Formula	Space group	Method	Fermi-level DOS projected onto Ba 5d orbitals (per eV per Ba atom)	Fermi-level DOS projected onto Sr 4d orbitals (per eV per Sr atom)	Fermi-level DOS projected onto Pd 4d orbitals (per eV per Pd atom)	Fermi-level DOS projected onto Si 3p orbitals (per eV per Si atom)
BaSrPdSi3	Fmmm	r2SCAN meta-GGA	0.44	0.31	0.25	0.43